dried amorphous SiO₂ surface with strained, exposed Si and a free OH density of 1.4 nm⁻², surface Si atom (bonded to 3 O, and to Cl of the adsorbate; 1.5 Å below the adsorbate-free surface's top heavy atom) beside reacted HfCl4 (split into Cl3Hf (on O) and Cl (on Si)), 0.69 nm⁻² coverage / PBEsol ΔSCF on r2SCAN+rVV10 geometries (remark: its lab check passed, but had no case like this; one small patch, and a learned potential made the glass; the surface is metastable, as it has a lower form; other products may be lower) / core-level Si 2p3/2 binding energy (from the vacuum level of the adsorbate-free surface, calibrated to one measured line): 108.92 eV / core-level Si 2p3/2 binding-energy shift (relative to the substrate's own line): 0.35 eV
clean surface of InGaZnO₄ in the amorphous phase, Si atom (in SiH3; bonded to 3 H, and to O of the surface; one of 2 alike) of reacted Si2H6 (split into H3OSi (with O from the slab, with no bond to the surface) and SiH3 (on O)), 0.86 nm⁻² coverage / r2SCAN ΔSCF on r2SCAN+rVV10 geometries (remark: its lab check passed, but had no case like this; one small patch, and a learned potential made the glass; other products may be lower) / core-level Si 2p3/2 binding energy (from the vacuum level of the adsorbate-free surface, calibrated to one measured line): 107.04 eV